Simulation summary

| crystal | symmetry | functional | result |
|---|---|---|---|
| Ba₂Cu₂F₇ | P-1 | r²SCAN shifted to the HSE06 gap | refractive index at long wavelengths 2.14; electronic permittivity 4.58; refractive index at 589 nm 1.47; birefringence at long wavelengths 1.301; birefringence at 589 nm 0.403; onset of direct absorption at 1 per μm 0.72 eV |
| MgPdIn | I4mm | DFT (r2SCAN) | wavelength (dip in reflectance) 740 nm; reflectance (dip in reflectance) 57 % |
| MnIr3 | I4/mmm | DFT (r2SCAN) | absorption of a small sphere in water (400 to 700 nm) 7.7 μm²/μm³; absorption of a small sphere in water (700 to 1350 nm) 2.9 μm²/μm³ |
| Ca2TiIrO6 | P21/c | DFT (r2SCAN) | magnetic moment 0.10 μB/atom |